Simulation summary

At the hybrid DFT (HSE06) level, tetragonal V4K3CsN8 [P-4m2] shows an enthalpy of formation of -0.83 eV per atom.
According to hybrid DFT (HSE06), hexagonal IrSc6Sb2 [P-62m] (remark: doubtful: it includes the strain energy of another functional's geometry) has an enthalpy of formation of -0.91 eV per atom.
According to r2SCAN+SOC, NiAs-type scandium monotelluride [P63/mmc] (remark: doubtful: it includes the strain energy of another functional's geometry) has an enthalpy of formation of -1.35 eV per atom.
At the optPBE-vdW level, rhombohedral Ni3Cu2Ge2 [R-3m] (remark: doubtful: it includes the strain energy of another functional's geometry) shows an enthalpy of formation of -0.12 eV per atom.